We ran rSCAN on Y4ZnSi3 (P4/mmm) (on the lattice of Y4ZnGa3) and found that its density of states within about 0.2 eV of the Fermi level is 0.721 states/eV per atom. When SrAlZn2Si2 (No. 164) is calculated with optB86b-vdW, the density of states within about 0.2 eV of the Fermi level is 0.302 states/eV per atom. When SrHgIn2Ge (I4mm) is calculated with mBEEF, the density of states within about 0.2 eV of the Fermi level is 0.306 states/eV per atom. When Hf2TiNbN4 (No. 156) is calculated with OFR2, the density of states within about 0.2 eV of the Fermi level is 0.389 states/eV per atom. When MoCu4Al3 (No. 123) is calculated with r²SCAN+rVV10, the density of states within about 0.2 eV of the Fermi level is 0.509 states/eV per atom. We ran SG4 on SrCdIn (C2/m) and found that its density of states within about 0.2 eV of the Fermi level is 0.467 states/eV per atom. We ran DFT (PBEsol) on Ba2AgAu4As3 (No. 115) (using the Ba2AgAu4Sb3 cell parameters) and found that its density of states within about 0.2 eV of the Fermi level is 0.350 states/eV per atom. When SrRuNiO6 (No. 149) is calculated with DFT (r2SCAN), the density of states within about 0.2 eV of the Fermi level is 0.425 states/eV per atom, the spin polarisation near the Fermi level is 100 % and the largest spin moment on one atom is 1.156 μB. When Ta4Nb4MnFe (No. 65) (uniaxial strain ε = +0.8% along [010]) is calculated with DFT (r2SCAN), the density of states within about 0.2 eV of the Fermi level is 0.678 states/eV per atom and the uniaxial stress, positive in tension is 1.948 GPa. We ran hybrid DFT (HSE06) on MgYNiCu (F-43m) and found that its density of states within about 0.2 eV of the Fermi level is 0.605 states/eV per atom and its mean Fermi velocity is 6.207 10⁵ m/s. When Ba2Sr2Cu (No. 123) is calculated with hybrid DFT (HSE06), the density of states within about 0.2 eV of the Fermi level is 0.909 states/eV per atom. We ran AM05 on Ga2Al2N3P (No. 156) (ε = +2.4% along [1-100], all other strain components zero) and found that its density of states within about 0.2 eV of the Fermi level is 0.056 states/eV per atom. We ran hybrid DFT (HSE06) on CaIr2SiPb (No. 107) and found that its density of states within about 0.2 eV of the Fermi level is 0.215 states/eV per atom, its shear modulus (Hill average) is 61.90 GPa, its Young's modulus (Hill average) is 154.8 GPa, its elastic constant C11 is 217.1 GPa, its elastic constant C12 is 76.42 GPa and its elastic constant C13 is 62.76 GPa. We ran rev-vdW-DF2 on VPd5 (Cmmm) and found that its density of states within about 0.2 eV of the Fermi level is 1.076 states/eV per atom, its spin polarisation near the Fermi level is 33.90 % and its largest spin moment on one atom is 0.787 μB. When BaMn2Sn2 (I4/mmm) (+2.25% shear strain between [100] and [001]) is calculated with HISS, the density of states within about 0.2 eV of the Fermi level is 0.108 states/eV per atom, the largest spin moment on one atom is 4.645 μB, the energy relative to the unstrained cell is 1.692 meV/atom and the shear stress is 0.872 GPa. We ran DFT (r2SCAN) on YHfNi4Ga2 (No. 187) and found that its density of states within about 0.2 eV of the Fermi level is 0.618 states/eV per atom. When LuAl (No. 221) (uniaxial strain ε = +0.8% along [001]) is calculated with SCAN+rVV10, the density of states within about 0.2 eV of the Fermi level is 0.360 states/eV per atom, the mean Fermi velocity is 6.757 10⁵ m/s, the energy relative to the unstrained cell is 0.390 meV/atom and the uniaxial stress, positive in tension is 0.836 GPa. When LaFe2Si2 (No. 139) is calculated with WC, the density of states within about 0.2 eV of the Fermi level is 0.730 states/eV per atom. When BaCu2AlS4 (No. 121) is calculated with HSE12+SOC, the density of states within about 0.2 eV of the Fermi level is 0.358 states/eV per atom. We ran DFT (r2SCAN) on WTaRh6 (No. 187) and found that its density of states within about 0.2 eV of the Fermi level is 0.624 states/eV per atom. We ran hybrid DFT (HSE06) on LaNi4In (No. 216) and found that its density of states within about 0.2 eV of the Fermi level is 0.405 states/eV per atom, its shear modulus (Hill average) is 33.03 GPa, its Young's modulus (Hill average) is 91.09 GPa, its elastic constant C11 is 165.6 GPa, its elastic constant C12 is 104.9 GPa and its elastic constant C44 is 34.96 GPa. When La2Ag (No. 139) is calculated with BLYP (remark: doubtful), the density of states within about 0.2 eV of the Fermi level is 1.582 states/eV per atom. When SrRhGa (P4/nmm) (+1.5% biaxial strain in the (001) plane) is calculated with DFT (r2SCAN), the density of states within about 0.2 eV of the Fermi level is 0.212 states/eV per atom, the energy relative to the unstrained cell is 4.095 meV/atom and the mean in-plane stress, positive in tension is 1.859 GPa. When L10 VPt is calculated with r²SCAN+SOC, the density of states within about 0.2 eV of the Fermi level is 0.623 states/eV per atom, the mean Fermi velocity is 4.882 10⁵ m/s, the Drude plasma energy (mean over directions) is 5.599 eV, the Drude plasma energy (in the basal plane) is 5.741 eV, the Drude plasma energy (along c) is 5.303 eV and the resistivity times mean free path, ρλ (mean over directions) is 8.756 10⁻¹⁶ Ω m². When LuLaO2 (No. 166) is calculated with vdW-DF-C09, the density of states within about 0.2 eV of the Fermi level is 0.211 states/eV per atom. When Pt4Ag (No. 166) is calculated with HISS, the density of states within about 0.2 eV of the Fermi level is 0.711 states/eV per atom. We ran DFT (PBEsol) on Ag3Al (No. 194) and found that its density of states within about 0.2 eV of the Fermi level is 0.293 states/eV per atom. When Ag5Al (No. 123) (uniaxial strain ε = +0.75% along [100]) is calculated with hybrid DFT (HSE06), the density of states within about 0.2 eV of the Fermi level is 0.245 states/eV per atom, the energy relative to the unstrained cell is 0.345 meV/atom and the uniaxial stress, positive in tension is 0.881 GPa. When Cs2RbWBr6 (No. 225) is calculated with AM05, the density of states within about 0.2 eV of the Fermi level is 1.391 states/eV per atom. We ran HSE12s on SrIrGe2 (No. 166) (+0.75% (0001) biaxial strain) and found that its density of states within about 0.2 eV of the Fermi level is 0.545 states/eV per atom, its mean Fermi velocity is 4.630 10⁵ m/s, its energy relative to the unstrained cell is 1.868 meV/atom and its mean in-plane stress, positive in tension is 1.656 GPa. We ran LDA (VWN) on LaPd2Ga3 (No. 191) (using the LaCu2Ga3 cell parameters) and found that its density of states within about 0.2 eV of the Fermi level is 0.465 states/eV per atom. We ran TPSS on Nb4InGeN2 (P-6m2) and found that its density of states within about 0.2 eV of the Fermi level is 0.472 states/eV per atom.